Formula & Theory & Remark & V_Ru formation energy [eV] & Energy of formation of a Ru self-interstitial [eV] \\
\hline
Ru self-diffusion along the (10-13)[1-210] symmetric tilt grain boundary in hcp Ru & RPBE & the same calculation in r2SCAN missed its lab check & 1.87 & 4.11 \\